wurtzite OZn, sodium replacing zinc neighboring silver replacing zinc, charge -1, spin 1/2, about Cs symmetry, nucleus: Zn with 4 O at 1.92 to 1.98 Å, 3.11 Å from the atom with the most spin, mean of 2 alike
functional: DD-PBE0 on HSE06 geometries
remark: sensitive to the k-mesh; the isotropic part lacks core polarization
⁶⁷Zn isotropic hyperfine interaction A<sub>iso</sub>: -2.29 MHz
b(⁶⁷Zn) (hyperfine convention A∥ = a + 2b): -0.47 MHz